antipolar orthorhombic (Pbca) ZrO2 with S on 1.56% of the anion sites, no applied stress or strain, modeled with a Zr32O63S cell / DFT (PBEsol) (remark: not checked against measurements) / theoretical bandgap (counting any defect levels) 3.00 eV
BN (F-43m), Be–H complex (Be_B–H_i), charge -1, spin 1/2, about C3v symmetry, nucleus: N with 4 B at 1.55 to 1.59 Å, 1.89 Å from the atom with the most spin, mean of 3 alike / DD-PBE0 on HSE06 geometries (remark: this charge is never the stable one) / a_iso(¹⁴N) 19.7 MHz / axial part b of the ¹⁴N hyperfine interaction (A∥ = a_iso + 2b) 2.22 MHz / ¹⁴N nuclear quadrupole coupling constant 0.11 MHz / net unpaired spin inside the atomic Voronoi polyhedron 0.039 electrons
W (Im-3m), In randomly substituted for W, defect-to-lattice-site ratio 3.0:100 / DFT (PBEsol) / mass density 19.3 g/cc / (V − V_perfect)/V_perfect at equal number of lattice sites (uncertainty ≥ 0.5 pp) 0.7 %
parallel bilayer of H-WTe2 on ZrS2 sliding from AbC AbA to AbC BcB stacking, registry given bottom first, anions in caps, strained to a shared lattice constant a / DFT-LDA (remark: not checked against measurements; rough, as the gap is nearly or fully closed) / change in the vacuum-to-vacuum electric potential difference, top minus bottom -96.7 mV / switchable P_2D (half the absolute change in vertical dipole per area) 0.428 pC/m / sliding barrier (out of AbC AbA stacking) 36.82 meV per unit cell / sliding barrier per area (out of AbC AbA stacking) 3.405 meV/Å² / sliding barrier (out of AbC BcB stacking) 8.43 meV per unit cell / peak interlayer shear stress (out of AbC AbA stacking) 741 MPa